We ran r2SCAN+rVV10 on Cs2HfBr5I in I4mm and found that its strong optical absorption onset E_onset at 10 μm⁻¹ is 3.429 eV, its R(589 nm) is 12.09 %, its index of refraction n for 589 nm light is 2.066, its optical constant k at λ = 589 nm is 0.000, its index of refraction n for 193 nm light is 2.188 and its optical constant k at λ = 193 nm is 0.490. We ran M11 on PbSnMgTe3 in C2/m (C2 order with 57% unlike pairs) (remark: doubtful: a label or description may not fit the structure that was computed) and found that its strong optical absorption onset E_onset at 10 μm⁻¹ is 5.273 eV, its R(589 nm) is 25.27 %, its index of refraction n for 589 nm light is 3.022, its optical constant k at λ = 589 nm is 0.000, its index of refraction n for 193 nm light is 4.727 and its optical constant k at λ = 193 nm is 2.905. We ran DFT-PBEsol on PbZrF6 in Cmme and found that its strong optical absorption onset E_onset at 10 μm⁻¹ is 5.537 eV, its R(589 nm) is 8.482 %, its index of refraction n for 589 nm light is 1.822, its optical constant k at λ = 589 nm is 0.000 and its index of refraction n for 193 nm light is 2.783. When K6OSe2 in P-3m1 (+1.5% shear strain between [1-100] and [0001]) is calculated with DFT-PBEsol, the strong optical absorption onset E_onset at 10 μm⁻¹ is 2.953 eV, the R(589 nm) is 14.71 %, the index of refraction n for 589 nm light is 2.237, the optical constant k at λ = 589 nm is 0.115, the index of refraction n for 193 nm light is 1.153 and the optical constant k at λ = 193 nm is 1.284. When PbAl2SnO6 in Amm2 is calculated with CAM-B3LYP, the strong optical absorption onset E_onset at 10 μm⁻¹ is 5.709 eV, the R(589 nm) is 9.927 %, the index of refraction n for 589 nm light is 1.920, the optical constant k at λ = 589 nm is 0.000, the index of refraction n for 193 nm light is 2.316 and the optical constant k at λ = 193 nm is 0.270. When N2 (solid) at ambient pressure is measured, the refractive index is 1.22 (4 K). When N in C2221 (at 1.5 GPa) is calculated with M06-SX, the strong optical absorption onset E_onset at 10 μm⁻¹ is 10.73 eV, the R(589 nm) is 2.969 %, the index of refraction n for 589 nm light is 1.416, the optical constant k at λ = 589 nm is 0.000, the index of refraction n for 193 nm light is 1.490 and the optical constant k at λ = 193 nm is 0.000. We ran DFT-HSE06 on Hg2GeS4 in I-42m and found that its strong optical absorption onset E_onset at 10 μm⁻¹ is 3.209 eV, its R(589 nm) is 21.00 %, its index of refraction n for 589 nm light is 2.691, its optical constant k at λ = 589 nm is 0.058, its index of refraction n for 193 nm light is 2.387 and its optical constant k at λ = 193 nm is 1.112. Experiment gives unstrained TeO2 (P41212) a refractive index of 2.35. When α-TeO2 in P41212 (+3% biaxial strain in the (001) plane) is calculated with DFT-r2SCAN, the strong optical absorption onset E_onset at 10 μm⁻¹ is 3.715 eV, the R(589 nm) is 16.65 %, the index of refraction n for 589 nm light is 2.379 and the optical constant k at λ = 589 nm is 0.000. When Sr4GeSeBr2 in P2/m (on the lattice of Sr4GeSeI2) is calculated with DFT-HSE06, the strong optical absorption onset E_onset at 10 μm⁻¹ is 1.761 eV, the R(589 nm) is 24.34 %, the index of refraction n for 589 nm light is 2.671, the optical constant k at λ = 589 nm is 0.802, the index of refraction n for 193 nm light is 1.776 and the optical constant k at λ = 193 nm is 0.977. When unstrained MgSe (phase not stated) is measured, the refractive index is 2.44 (at 589 nm). When zinc-blende MgSe in F-43m (+3% biaxial strain in the (001) plane, other dimensions held) is calculated with DFT-PBEsol, the strong optical absorption onset E_onset at 10 μm⁻¹ is 3.543 eV, the R(589 nm) is 18.43 %, the index of refraction n for 589 nm light is 2.505, the optical constant k at λ = 589 nm is 0.003, the index of refraction n for 193 nm light is 2.262 and the optical constant k at λ = 193 nm is 1.764. We ran DFT-PBEsol on BaFeSbO6 in P312 and found that its strong optical absorption onset E_onset at 10 μm⁻¹ is 1.506 eV, its R(589 nm) is 25.73 %, its index of refraction n for 589 nm light is 2.568, its optical constant k at λ = 589 nm is 1.049, its index of refraction n for 193 nm light is 1.222 and its optical constant k at λ = 193 nm is 0.727. We ran DFT-r2SCAN on Sc2VAsO8 in I-4 and found that its strong optical absorption onset E_onset at 10 μm⁻¹ is 3.214 eV, its R(589 nm) is 17.19 %, its index of refraction n for 589 nm light is 2.417, its optical constant k at λ = 589 nm is 0.000, its index of refraction n for 193 nm light is 2.545 and its optical constant k at λ = 193 nm is 1.166. We ran r2SCAN+D3(BJ) on CO14 in R-3m and found that its strong optical absorption onset E_onset at 10 μm⁻¹ is 4.653 eV, its R(589 nm) is 7.090 %, its index of refraction n for 589 nm light is 1.726, its optical constant k at λ = 589 nm is 0.000, its index of refraction n for 193 nm light is 1.454 and its optical constant k at λ = 193 nm is 0.358. When AgAlGeS4 in P1 is calculated with mBJ, the strong optical absorption onset E_onset at 10 μm⁻¹ is 3.010 eV, the R(589 nm) is 18.64 %, the index of refraction n for 589 nm light is 2.512, the optical constant k at λ = 589 nm is 0.129, the index of refraction n for 193 nm light is 2.593 and the optical constant k at λ = 193 nm is 1.197. We ran GW (G0W0@HSE06) on GaB4N3P2 in R3m and found that its strong optical absorption onset E_onset at 10 μm⁻¹ is 5.263 eV, its R(589 nm) is 18.61 %, its index of refraction n for 589 nm light is 2.517, its optical constant k at λ = 589 nm is 0.000, its index of refraction n for 193 nm light is 3.478 and its optical constant k at λ = 193 nm is 0.783. We ran TASK on Cu2AlBS4 in Aem2 and found that its strong optical absorption onset E_onset at 10 μm⁻¹ is 3.142 eV, its R(589 nm) is 21.20 %, its index of refraction n for 589 nm light is 2.707, its optical constant k at λ = 589 nm is 0.004, its index of refraction n for 193 nm light is 2.497 and its optical constant k at λ = 193 nm is 0.856. We ran rev-vdW-DF2 on Lu2S3 in Pnma (on the lattice of Sb2S3) and found that its strong optical absorption onset E_onset at 10 μm⁻¹ is 2.560 eV, its R(589 nm) is 28.14 %, its index of refraction n for 589 nm light is 3.254, its index of refraction n for 193 nm light is 1.821 and its optical constant k at λ = 193 nm is 2.217. We ran DFT-HSE06 on RbNiO6I in P312 (at 6 GPa) and found that its strong optical absorption onset E_onset at 10 μm⁻¹ is 3.453 eV, its R(589 nm) is 12.98 % and its index of refraction n for 589 nm light is 2.127. We ran DFT-HSE06 on Na2LiAg3C6 in R32 (remark: doubtful: two programs disagree under PBEsol) and found that its strong optical absorption onset E_onset at 10 μm⁻¹ is 4.098 eV, its R(589 nm) is 8.805 %, its index of refraction n for 589 nm light is 1.844 and its optical constant k at λ = 589 nm is 0.000. When SiCl3 in R-3 (at 1.5 GPa) is calculated with HSE06+D3, the strong optical absorption onset E_onset at 10 μm⁻¹ is 6.470 eV, the R(589 nm) is 7.198 %, the index of refraction n for 589 nm light is 1.733, the optical constant k at λ = 589 nm is 0.000, the index of refraction n for 193 nm light is 2.329 and the optical constant k at λ = 193 nm is 0.081. We ran DFT-r2SCAN on CsKGe2P2 in P3m1 and found that its strong optical absorption onset E_onset at 10 μm⁻¹ is 2.075 eV, its R(589 nm) is 32.10 %, its index of refraction n for 589 nm light is 3.540, its optical constant k at λ = 589 nm is 0.494, its index of refraction n for 193 nm light is 1.416 and its optical constant k at λ = 193 nm is 1.821. We ran evGW0@r2SCAN on Sr2OTe in P4/nmm and found that its strong optical absorption onset E_onset at 10 μm⁻¹ is 4.516 eV, its R(589 nm) is 13.51 %, its index of refraction n for 589 nm light is 2.163, its optical constant k at λ = 589 nm is 0.000, its index of refraction n for 193 nm light is 2.310 and its optical constant k at λ = 193 nm is 1.405. When AuNCO in Pm is calculated with evGW0@r2SCAN, the strong optical absorption onset E_onset at 10 μm⁻¹ is 2.053 eV, the R(589 nm) is 25.50 %, the index of refraction n for 589 nm light is 2.941, the optical constant k at λ = 589 nm is 0.508, the index of refraction n for 193 nm light is 1.966 and the optical constant k at λ = 193 nm is 1.685. We ran DFT-r2SCAN on Mg3BN3 in P4/mmm (-2% biaxial strain in the (001) plane) and found that its strong optical absorption onset E_onset at 10 μm⁻¹ is 3.866 eV, its R(589 nm) is 13.40 %, its index of refraction n for 589 nm light is 2.146, its optical constant k at λ = 589 nm is 0.122, its index of refraction n for 193 nm light is 2.305 and its optical constant k at λ = 193 nm is 0.674.